Computed values

gaseous NMe2, name: dimethylaminyl radical
functional: ωB97M-V//ωB97X-D3(BJ)
remark: spin-contaminated
change in cation energy upon geometry optimization from the neutral structure (cation rearranges): -3.82 eV

gaseous AsH2(hmds), name: (bis(trimethylsilyl)amino)arsine
functional: ωB97M-V//ωB97X-D3(BJ)
energy of the relaxed cation relative to the cation at the neutral geometry: -0.82 eV

gaseous MgCp(SiMe3), name: (cyclopentadienyl)(trimethylsilyl)magnesium
functional: ωB97M-V//ωB97X-D3(BJ)
energy of the relaxed cation relative to the cation at the neutral geometry: -0.65 eV

gaseous Co(CO)(NO)(thf), name: carbonyl(nitrosyl)(tetrahydrofuran)cobalt
functional: ωB97M-V//ωB97X-D3(BJ)
remark: spin-contaminated
energy of the relaxed cation relative to the cation at the neutral geometry: -0.30 eV

gaseous ScH(NEtMe)2, name: bis(ethylmethylamido)hydridoscandium
functional: ωB97M-V//ωB97X-D3(BJ)
change in cation energy upon geometry optimization from the neutral structure (cation rearranges): -0.69 eV

gaseous Ag(MeCp), name: (methylcyclopentadienyl)silver
functional: ωB97M-V//ωB97X-D3(BJ)
energy of the relaxed cation relative to the cation at the neutral geometry: -0.38 eV

gaseous RhCp(CO)(thf), name: carbonyl(cyclopentadienyl)(tetrahydrofuran)rhodium
functional: ωB97M-V//ωB97X-D3(BJ)
energy of the relaxed cation relative to the cation at the neutral geometry: -0.41 eV

gaseous Zr(vinyl)(NMe2)3, name: tris(dimethylamido)(vinyl)zirconium
functional: ωB97M-V//ωB97X-D3(BJ)
change in cation energy upon geometry optimization from the neutral structure (cation rearranges): -0.93 eV